DFT-r2SCAN predicts that a (130) slab of Hf3BeN (Cmcm) has a surface energy per unit area of 2.08 J/m2.

rev-vdW-DF2 gives Nb3N2 (R-3c) an enthalpy of formation of -1.14 eV per atom.

Boltzmann equation in r²SCAN gives Li2SiO3 (Cmc2_1) an off-diagonal share of the lattice thermal conductivity at 300 K from r2SCAN Boltzmann transport of 3.45 %, a κL anisotropy (max/min) at 300 K from the r²SCAN phonon BTE of 1.49, a lowest principal lattice thermal conductivity at 300 K from the phonon Boltzmann equation with r2SCAN force constants of 10.99 W m⁻¹ K⁻¹, an average frequency-normalised phonon linewidth at 300 K (Boltzmann transport, r2SCAN) of 1.40 %, a directionally averaged lattice thermal conductivity κL at 300 K from the r2SCAN phonon BTE of 13.36 W m⁻¹ K⁻¹ and an isotropically averaged lattice contribution to the thermal conductivity for a crystallite size of 20 nm at 300 K (DFT, r2SCAN) of 5.35 W m⁻¹ K⁻¹.

DFT-r2SCAN predicts that a (170) slab of ScNiGa2 (Cmcm) (no spin) has a work function φ of 3.66 eV.